First-principles data

DFT (r2SCAN) predicts that the (210) surface of anglesite (PbSO4) [Pnma] (ending in O over O and PbSO2, from the bulk band edges) has an IP of 7.8 eV.
DFT (r2SCAN) predicts that a configurationally random alloy of V0.125Ti0.875O2 [Pbca] has a mean separation between nearest-neighbor titanium and oxygen atoms of 1.96 Å and a mean separation between nearest-neighbor vanadium and oxygen atoms of 1.94 Å.
DFT (r2SCAN) gives a neutral Co vacancy in Heusler Co2TiSn [Fm-3m] (Co-rich) a formation energy of the unrelaxed defect of 1.02 eV and a total magnetic moment change ΔM of -3 μ_B.
DFT (r2SCAN) gives a configurationally random alloy of Cu0.375Zn0.625WO4 [P2/c] a V/N of 11 Å^3/atom.
r2SCAN+rVV10 with HSE06 band edges gives Fe on the vanadium site (Fe_V) in beta-V2O5 (defect on 2e at 0.2, 0.25, 0.4, at the chemical potentials of the phases the host would decompose to) (remark: further charges may be stable) a defect formation energy of the +1 charge state for EF at the valence band edge of 1.47 eV, a defect formation energy of the 0 charge state for EF at the valence band edge of 2.23 eV, a defect formation energy of the -1 charge state for EF at the valence band edge of 4.02 eV, a defect formation energy of the -2 charge state for EF at the valence band edge of 6.71 eV and a defect formation energy of the -3 charge state for EF at the valence band edge of 9.88 eV.
r2SCAN+rVV10 with HSE06 band edges gives a vacant Sc site (Va_Sc) in ScSbSe3 [R3m] (defect formation energy minimized over growth conditions) (remark: further charges may be stable) a formation energy for EF in the middle of the band gap of -0.15 eV.
DFT (r2SCAN) gives the (01-12) surface of Ti5Al2C3 [R-3m] (ending in TiC over Al) a work function Φ of 4.4 eV.
DFT (r2SCAN) gives LN-type ZnTiO3(11-20) surface (top layer a half-occupied layer of O, then a half-occupied layer of O and O, from the bulk band edges) an IP of 6.8 eV.